compound	case	method	remark	log10(k_tot/s⁻¹) for one-step unimolecular decomposition at 100 °C	log10(k_tot/s⁻¹) for one-step unimolecular decomposition at 200 °C	log10(k_tot/s⁻¹) for one-step unimolecular decomposition at 300 °C	log10(k_tot/s⁻¹) for one-step unimolecular decomposition at 400 °C	temperature giving a total first-order rate constant of 0.01 s⁻¹ for one-step unimolecular decomposition [°C]
gaseous Al(CH3CH(CH2)CH3)2Br	10 Pa in N₂ diluent (100 Pa)	unimolecular rate theory on ωB97M(2)//PBE0-D3(BJ)	the same calculation in ωB97M-V missed its lab check on main-group rates	-3.8	-0.2	2.1	3.8	145
gaseous Al(N(CH3)2)2(Me-amd)	10 Pa in 100 Pa of N2, Me-amd: N,N'-dimethylacetamidinate	unimolecular rate theory on ωB97M-V//PBE0-D3(BJ)	this method missed its lab check on main-group rates	-13.5	-8.1	-4.6	-2.1	405